Calculated properties

With PBEsol, we obtain for magnesium orthostannate (Mg$_2$SnO$_4$) in Pbam, #55 a mass per unit volume of 4.919 g/cc, an average nearest-neighbor distance of 2.035 angstrom, an a-axis lattice constant of 5.168 angstrom, a b lattice parameter of 9.826 angstrom, a unit cell dimension c of 3.076 angstrom and an avg. NN distance at the Mg site (6 neighbors) of 2.143 angstrom. As measured, Mg2SnO4 (Fd-3m) has a density of 4.74 g/cm³.